First-principles data

At the DFT (PBE) level, bismuth-I (remark: doubtful) shows a DOS within ~0.2 eV of E$_F$ of 0.077 states/eV per atom.
According to rVV10, dhcp cobalt has a DOS within ~0.2 eV of E$_F$ of 0.955 states/eV per atom, a mean carrier speed at the Fermi energy of 3.128 10⁵ m/s, a spin polarisation near the Fermi level of -67.27 % and a max. atomic spin moment m$_s$ of 1.638 μ_B. Experiment gives Co (phase not stated) an ordered moment of 1.71 μB (for Co, spin moment, 3d plus 4s, neutron diffraction).
According to DFT (PBEsol), Ni$_2$GeSi(100) surface (No. 31) (10.2 Å film) has a DOS within ~0.2 eV of E$_F$ of 0.393 states/eV per atom.
At the DFT-LDA level, a (111) surface slab of MgAg$_3$ (about 7 Å thick, with Ti for the outermost Mg) (remark: doubtful) shows a DOS within ~0.2 eV of E$_F$ of 1.132 states/eV per atom.